| formula | space group | method | result | expt. |
|---|---|---|---|---|
| BOI | Pmn21, no. 31 | DFT (PBE) | volume per atom 34.4 Å^3/atom | - |
| hexagonal OsB | - | DFT (r2SCAN) | net magnetic moment μ 0.00 μB per atom | - |
| Fe3O4(OH) | Cm, no. 8 | DFT (r2SCAN) | highest magnetic moment on any atom 3.83 μB; saturation magnetisation μ_0M_s 0.00 T; FM stabilisation energy against the most favourable competing order -373 meV per magnetic atom | - |
| BaBe4O5 | Pmn21, no. 31 | DFT (r2SCAN) | calculated electronic band gap 4.12 eV | - |
| KGaH4 | Pnma, no. 62 | the RPA on formation and cohesion (on PBEsol's orbitals) | E_coh (RPA) 2.36 eV/atom; RPA-calculated E_form -0.21 eV/atom | - |
| LaZnNS | P63mc, no. 186 | hybrid DFT (HSE06) | heat of formation -1.32 eV/atom | - |
| CaBeSiO4 | Cc | DFT (r2SCAN) | D_calc 3.01 g cm⁻³; energy relative to competing phases 27 meV per atom; cohesion energy 6.30 eV/atom | - |
| Cs2AuCl4 | Cmmm, no. 65 | hybrid DFT (HSE06) | heat of formation -1.38 eV/atom | - |
| Lu3Cd | P63/mmc | DFT (r2SCAN) | D_calc 10.07 g cm⁻³; cohesion energy 3.62 eV/atom; Fermi-level density of states 0.894 per eV per atom | - |
| B-type Dy2O3 | - | hybrid DFT (HSE06) | D_calc 9.05 g cm⁻³; energy relative to competing phases 42 meV per atom | Dy2O3 (Ia-3): density = 8300 kg/m³ |
| FrVOF3 | P4bm, no. 100 | r2SCAN+rVV10 | highest magnetic moment on any atom 0.73 μB; saturation magnetisation μ_0M_s 0.00 T; FM stabilisation energy against the most favourable competing order -13 meV per magnetic atom | - |
| SrLaV2O6 | I-4, no. 82 | r2SCAN+U+rVV10 | net magnetic moment μ 0.00 μB per atom | - |